DFT results

amorphous SiO2 with 4.1 OH per nm², reaction O-H* + MoO2Cl2 → O-MoO2Cl* + HCl at a full inhibitor layer of dichlorodimethylsilane (bound by SiMe2Cl2 + H* → SiC2H6Cl* + HCl; 2.8 per nm²), 1.45 nm² cell, gas at 10 Pa by transition-state theory on ωB97M-V//r2SCAN+rVV10 (remark: not checked against measurements; one patch of a glass that a learned potential made; the slab has a lower form; with estimated vibrations) => Arrhenius activation energy of the reaction from the adsorbed state at 400 °C 0.81 eV, log10 of the first-order rate constant for reaction of the adsorbed species, in s⁻¹, at 400 °C 5.7, log10 of the back-reaction rate constant in s⁻¹ at 400 °C 10.5, log10 of the reactive sticking coefficient at 400 °C -8.3